compound & space group & system & functional & remark & result \\
\hline
CHN(CH)CH$_{2}$CH$_{2}$N* → CHN(CH)CH$_{2}$CHN* + H* on Co/Si-terminated CoSi$_{2}$(110) & - & - & harmonic transition-state theory on optB88-vdW//rev-vdW-DF2 & the same calculation in rev-vdW-DF2 missed its lab check on barriers & log10(k$_{1}$/s⁻¹), forward step, T = 200 °C -1.7; log10(k$_{1}$/s⁻¹), forward step, T = 300 °C 0.9; log10(k$_{1}$/s⁻¹), forward step, T = 400 °C 2.7; common logarithm of the rate constant of the back reaction in s⁻¹ per site, at 300 °C and unit coverages 8.6 \\
anatase TiO2 with 2 In for Ti and 1 W for Ti in 16 formula units & - & lowest arrangement found, stress-free, space group C2, the ideal anatase cell's axes a ≤ b & PBEsol & the same calculation in PBEsol on the r2SCAN+rVV10 structure missed its lab check & clamped-ion permittivity ε$_{∞}$,a 6.30; electronic dielectric constant ε$_{∞}$ along b 6.30; ε$_{∞}$ along c 5.81 \\
aqueous cleavage of the Ti-N bond of Ti(OH)3-NHTi(OH)3 (a cluster model of the oxidised surface of a nitride of Ti) by acetic acid & - & 3 added explicit waters, c(etchant) = 1 mol/L, via initial addition of the new group to the metal & PBE0-D3(BJ)/SMD//B3LYP-D4 & this method missed its lab check; includes the metal's uptake of water; the metal may hold too few waters; forms with a further bridge, which can be much lower, were left out & Gibbs free energy of the reactant complex relative to the separated reactants at 25 °C -26.0 kJ/mol; relative Gibbs energy of TS1 (Ti-O formation, 25 °C, separated reactants taken as zero) -9.7 kJ/mol; Gibbs free energy change from the separated reactants to the bond-intact intermediate bearing a new non-water ligand on the metal center at 25 °C -32.0 kJ/mol; relative free energy of the product complex (PC) at 25 °C, with the sum of the isolated reactants set to zero -80.5 kJ/mol \\
Si$_{4}$O$_{5}$N$_{2}$/Si(001) stack & - & Si atom (bonded to 2 O at 1.64 to 1.67 Å, 1 N at 1.73 Å and 1 Si at 2.42 Å; 1.5 Å from the defect's centre; 1.5 Å into the amorphous Si4O5N2 from the interface) at an N vacancy (charge 0; spin moment 1 μB; 0.4 Å into the amorphous Si4O5N2 from the interface) in a stack & HSE06 ΔSCF & atoms' shifts narrowly missed their lab check; one small model of the interface; the mean of any spin-split line; the frozen core made Si's shifts 12% too large in test molecules; includes this model's interface dipole & ΔBE(Si 2p) vs. the interior mean of defect-free Si 2.53 eV \\
lone Fe ad-atom on Ag(100) & - & - & transition-state theory on r2SCAN+rVV10 & this method missed its lab check on barriers; the prefactor is assumed, and may be tenfold off & atomic exchange rate per path, adatom with surface atom, at 25 °C 140000 s⁻¹; atomic exchange rate per path, adatom with surface atom, at 100 °C 4.4e+06 s⁻¹; atomic exchange rate per path, adatom with surface atom, at 250 °C 2.3e+08 s⁻¹; atomic exchange rate per path, adatom with surface atom, at 400 °C 2e+09 s⁻¹ \\
a-HfO$_{2}$ on monolayer WSe$_{2}$ & - & Se vacancy with added 2 H (charge +2; 1.3 Å into the monolayer WSe2 from the interface; nearest its centre are H at 1.5 Å, W at 2.2 Å and H at 2.3 Å) in a stack & PBEsol on HSE06+D3(BJ) geometries & atoms' shifts narrowly missed their lab check; one small model of the interface & defect-induced initial-state Se 3d core-level shift for one atom 4.2 Å from the defect center 0.31 eV; defect-induced initial-state O 1s core-level shift for one atom 4.8 Å from the defect center 0.56 eV; defect-induced initial-state Hf 4f core-level shift for one atom 4.9 Å from the defect center 0.44 eV; defect-induced initial-state O 1s core-level shift for one atom 5.0 Å from the defect center 0.30 eV; defect-induced initial-state O 1s core-level shift for one atom 5.4 Å from the defect center 0.22 eV \\
InGaZnO$_{4}$ with an amorphous structure & - & reaction Zn-O + NH3 → Zn-NH2 + H-O of one molecule with one Zn-O bond, one typical site, d(Zn–O) = 2.01 Å, ∠Zn–O–X = 107°, 118° and 127° to this bond, attacked Zn coordination 4 O, leaving O coordination 2 Zn + 2 In & r2SCAN+rVV10 & a learned potential made the glass; other bonds change too; the molecule falls apart with next to no barrier & ΔE$_{ZPE}$ for the reaction (starting from the free gas and the empty glass) 0.13 eV \\
ordered Hf$_{0.5}$Zr$_{0.5}$O$_{2}$ & P2$_{1}$ & Br replacing O ($\mathrm{Br_{O}}$), chemically ordered alloy, host site 2a with 2 Zr/1 Hf/1 O coordination, d$_{avg}$ = 2.21 Å & HSE06 & the carriers may be the host's own; a further charge may be stable; this method missed its lab check & highest stable charge q 1 e; lower end of the stable charge-state range 0.00 e \\